DFT results

Task: estimate the r2SCAN+U and HSE06 result for Mn4Sr3BaO12 (P-6m2).
Answer: strongest IR peak position 347 cm-1, intensity of the strongest infrared line 5942 km/mol, total IR intensity 23636 km/mol and wavenumber of the highest-lying longitudinal polar phonon 798 cm-1

Task: estimate the DFT-r2SCAN result for CaAsP (Pm).
Answer: DOS-weighted average phonon frequency ω_av 188 cm-1, θ_D (from mean phonon frequency) 361 K, max. phononic bandgap width 23 cm-1, vibrational zero-point energy 35.0 meV/atom and mass-specific isochoric heat capacity at 298 K 0.474 J/(g K)

Task: estimate the DFT-HSE06 result for the inner-shell 3d5/2 electrons of Sn atoms in SnPt2Y2 (C2/c).
Answer: binding energy E_B (E_F = 0) 482.14 eV

Task: estimate the r2SCAN+rVV10 result for Al2Zn3Te6 (R3).
Answer: zinc phonon band centre 137 cm-1, aluminum phonon band centre 279 cm-1 and tellurium phonon band centre 109 cm-1

Q: What does DFT-r2SCAN give for NaBS2O8 (P2/c)?
A: The wavenumber of the highest-lying longitudinal polar phonon is 1422 cm-1.

Q: What does r2SCAN and r2SCAN+rVV10 give for SmK2P2S7 (C2) (remark: signs depend on the cell's orientation)?
A: The linear EO (Pockels) coefficient r43 is -0.26 pm/V and the linear EO (Pockels) coefficient r63 is 0.12 pm/V.

Task: estimate the r2SCAN+SOC result for n-type carriers in PtMgBi2O6 (P2_1/c).
Answer: thermopower at 300 K for a doping level of 1e+18 cm⁻³ -565 μV K⁻¹, thermopower at 300 K for a doping level of 1e+19 cm⁻³ -369 μV K⁻¹, thermopower at 300 K for a doping level of 1e+20 cm⁻³ -188 μV K⁻¹ and thermopower at 300 K for a doping level of 1e+21 cm⁻³ -58 μV K⁻¹

Q: What does DFT-r2SCAN give for Ba2NO6H3 (P-62m) (remark: signs depend on the cell's orientation)?
A: The r11 (ionic) is -0.35 pm/V.

Q: What does r2SCAN+U give for ScMnO3 (P2_1/c)?
A: The average on-site force constant of Mn is 330 N/m, the average on-site force constant of Sc is 222 N/m and the average on-site force constant of O is 194 N/m.

Q: What does DFT-r2SCAN give for samarium fluoride (Pnma) (600 K)?
A: The a-axis lattice thermal conductivity is 2.6 W/m·K, the lattice thermal conductivity along [010] is 2.6 W/m·K and the lattice part of the thermal conductivity along c is 2.0 W/m·K.

Task: estimate the r2SCAN+rVV10 and r2SCAN result for SnHfTe4 (Cmc2_1).
Answer: elastic stiffness C11 83.8 GPa, elastic stiffness C12 14.5 GPa, elastic stiffness C13 14.0 GPa, elastic stiffness C22 28.0 GPa, elastic stiffness C23 13.3 GPa and elastic stiffness C33 63.9 GPa

Q: What does r2SCAN+U give for SrLaNiO4 (Cmcm) (at 300 K)?
A: The a-axis lattice thermal conductivity is 4.3 W/m·K, the lattice thermal conductivity along [010] is 2.9 W/m·K and the lattice part of the thermal conductivity along c is 4.5 W/m·K.

Q: What does r2SCAN+SOC give for electrons in LaF3 (P-3c1) (remark: The electrons are so heavy that they may hop rather than move in bands, which the calculation assumes)?
A: The maximum power factor divided by relaxation time at 300 K is 2.4 ×10¹⁰ W/(m K² s), the maximum power factor divided by relaxation time at 600 K is 1.3 ×10¹⁰ W/(m K² s) and the maximum power factor divided by relaxation time at 900 K is 0.85 ×10¹⁰ W/(m K² s).

Task: estimate the DFT-r2SCAN result for Cu3SbS4 (Pmn21) (at 300 K).
Answer: lattice contribution to the thermal conductivity along a within one grain of size 100 nm 2.9 W/m·K, intragranular κ_lat along the b axis (grain size 100 nm) 2.7 W/m·K and c-axis κ_ph within one 100 nm crystallite 3.0 W/m·K

Task: estimate the DFT-r2SCAN result for Cs2CdSe2O6 (R-3m) (300 K).
Answer: a-axis lattice thermal conductivity 1.5 W/m·K, lattice thermal conductivity along [010] 1.5 W/m·K and lattice part of the thermal conductivity along c 0.79 W/m·K

Q: What does r2SCAN and r2SCAN+rVV10 give for calcium amidoborane (C2)?
A: The total (electronic + ionic) dielectric constant is 5.5.